Calculated properties

r2SCAN gives the (001) surface of TaNi6Cu5 (space group P2/m) (18.4 Å film) a N(E) within ~0.2 eV of E$_F$ of 0.554 states/eV per atom.

MACE-MPA-0 (machine-learned potential) predicts that NbCoSi (space group P4/nmm) has a bulk modulus of 198 GPa.